Simulation summary

We ran PBEsol+DMFT on trigonal MgZnMo2N4 (space group P-3m1) (under uniaxial strain of -2.4% in the [0001] direction) and found that its largest screened d-shell local moment in the paramagnetic phase is 0.052 μ_B and its largest instantaneous d-electron local moment is 1.653 μ_B.